Computed values

Formula & Symmetry & System & Functional & Remark & Surface energy [J/m²] \\
\hline
(11-20)-oriented rhombohedral Sn2Si3C4Ge surface & No. 160 & 3.4 Å slab & r2SCAN & doubtful: it includes the strain energy of another functional's geometry & 1.1 \\
(110)-oriented cubic Hf2RuNi surface & No. 225 & 11.4 Å slab & rVV10 & doubtful: it includes the strain energy of another functional's geometry & 1.9 \\